First-principles data

1. In on Hf's site near the interface of amorphous HfO2 on amorphous In3GaZn2O8, 5.6 Å into the amorphous HfO2 from interface 2, at a site bonded to 6 O: TASK (remark: one site in one model; involves a charge at which the stack's own anions bond to each other; the same calculation in HSE06 missed its lab check) +1/-1 CTL referenced to the VBM of amorphous In3GaZn2O8 0.29 eV